At the GW (G0W0 from HSE06) level, NaGeSb (space group P63mc, no. 186) (+2% (0001) biaxial strain, out-of-plane dimension fixed) shows a calculated energy gap of 0.44 eV. At the WC level, Al2NP (space group R3m, no. 160) (10 GPa) shows a calculated energy gap of 0.00 eV. At the WC level, ZnPd2Cu (space group Fm-3m, no. 225) (-1.6% biaxial strain parallel to (110)) shows a calculated energy gap of 0.00 eV. At the r2SCAN level, SrYAl4 (space group F-43m) (+1% biaxial strain in the (110) plane) shows a calculated energy gap of 0.00 eV. According to GW (G0W0 from r2SCAN), TiSi2C3 (space group P3m1, no. 156) has a calculated energy gap of 1.86 eV. At the HSE06 level, scandium aluminate (space group R3c, no. 161) shows a calculated energy gap of 6.65 eV. According to revPBE0, Mg3GeC2N6 (space group C2/m, no. 12) has a calculated energy gap of 4.28 eV. According to WC, GaAlInBP4 (space group Pm) has a calculated energy gap of 0.48 eV.